Ta₄CuGa intermetallic (space group P4/mcc) by EV93 → density of states N(E) averaged over approximately E_F ± 0.4 eV 0.719 states/eV per atom
CuAl₂Se₄ (copper aluminum selenide) (space group I4̄2m) by optB86b-vdW (remark: doubtful: it includes the strain energy of another functional's geometry) → ΔE_f -0.6 eV/atom
FePd₂Ni₆ intermetallic (space group C2/m), (010) face, 7.1 Å film by HSE03 → work function 4.2 eV
Pt3SnSeS7 (space group Cm) by r²SCAN+D3(BJ) → theoretical widest gap in the density of states around E_F 0.902 eV, theoretical energy of the lowest unoccupied state relative to the highest occupied state 0.902 eV
CrN (chromium nitride) (space group I4/m), (101) face, 8.5 Å film by GGA-PBEsol → surface energy per unit area 1.7 J/m2
TlCuHfS3 (space group Cmcm), Br substituting for S (3-fold site), 1 in 18 by LDA (remark: doubtful: it includes the strain energy of another functional's geometry) → ΔE_sub 0.5 eV
BeZnSn₂As₄ (beryllium zinc tin arsenide) (space group I4̄2m) by r²SCAN → unit-cell edge length a 5.783 Å, unit-cell edge length c 11.37 Å
FeCo4Ni4 (space group I4/mmm) by PBEsol+SOC → magnetic moment per atom 1.3 μB/atom
Pd₆CuGa intermetallic (space group P4/mmm), neutral palladium vacancy defect (Vac_{Pd}) (site 1 of 2), 32-atom cell by r²SCAN+SOC → density of states N(E) averaged over approximately E_F ± 0.4 eV 0.821 states/eV per atom
Ti₃FeIr₂ intermetallic (space group P4/mmm), (110) face, 4.1 Å film by GGA-PBEsol → theoretical E_g 0.0 eV
ZnSnPSb (space group Cc), germanium substitutional on phosphorus (Ge_{P}), 1 in 8 by HSE → theoretical widest gap in the density of states around E_F 0.585 eV, theoretical energy of the lowest unoccupied state relative to the highest occupied state 0.000 eV
LaRhPF (space group P4/nmm), neutral phosphorus-on-rhodium antisite (P_{Rh}), 32-atom cell by PBEsol+DMFT → long-time d-shell moment in the paramagnet (maximum over sites) 0.062 μB, maximum short-time (τ = 0) d-shell moment 1.214 μB
Cu3TaTe4 (space group P-43m) by M06-SX → theoretical widest gap in the density of states around E_F 1.999 eV, theoretical energy of the lowest unoccupied state relative to the highest occupied state 1.999 eV
zinc-blende BeTe, platinum substitutional on beryllium (Pt_{Be}), 1 in 16 by EV93 (remark: doubtful: the moment doesn't fit the electron count, so bands are partly filled on this k-mesh) → total spin magnetic moment of the cell 1.873 μB, maximum atom-resolved spin moment 0.602 μB
Sr4Cu4ScAl3N4 (space group I4mm) by BLYP → theoretical E_g 0.0 eV
(100) TlHF₂ surface (space group I4/mcm), 14.6 Å film by r²SCAN → surface energy per unit area 0.2 J/m2
Sr₂CaZn₃Sn₄ intermetallic (space group P4̄m2), neutral tin vacancy defect (Vac_{Sn}) (site 1 of 3), 30-atom cell by r²SCAN → average nearest-neighbor outward relaxation at the defect site 0.040 Å, largest displacement of a host atom 0.116 Å
Ni₂SnAs (nickel tin arsenide) (space group Pmmn), germanium substitutional on tin (Ge_{Sn}), 1 in 8 by SevenNet-l3i5 (machine-learned potential) → ΔE_sub 0.2 eV
Ru3CuNiAl5 (space group Pm) by r²SCAN → volume 13 A^3/atom
MgAu2Ga (space group P63/mmc), (10-10) surface, 11.4 Å film by HSE → work function 4.1 eV
NbMo₄Cr intermetallic (space group P4/mmm) by GGA-PBEsol → lowest optical phonon frequency at Γ (imaginary shown as negative) 95.66 cm⁻¹
HfNbCoSi₂ (hafnium niobium cobalt silicide) (space group C2/m) by MACE-MPA-0 (machine-learned potential) (remark: without LO-TO splitting) → ω_max(Γ) 455 cm⁻¹
KRb₃Cl₈F₄ (space group I4/mmm) by HSE12 (remark: doubtful: it includes the strain energy of another functional's geometry) → mixing enthalpy with respect to P4/mmm RbCl₂F and P4/mmm KCl₂F 1.151 meV per atom
ScNi₂Al₂ intermetallic (space group P4/nmm), (100) face, 3.8 Å film by r²SCAN+rVV10 → work function 4.0 eV